DFT results

According to DFT (PBEsol), SrB12Si [P4/mmm] has a density ρ of 2.860 g/cm3, a mean distance to the closest neighbouring atom of 1.867 Å, a unit-cell parameter a of 4.147 Å, a lattice constant c of 8.285 Å and an average Sr-site bond length (24 nearest neighbors) of 3.058 Å. According to DFT (PBE), AlGaAg2S4 [Ama2] has a density ρ of 4.111 g/cm3, a mean distance to the closest neighbouring atom of 2.327 Å, a unit-cell parameter a of 7.979 Å, a b lattice parameter of 8.124 Å and a lattice constant c of 10.98 Å.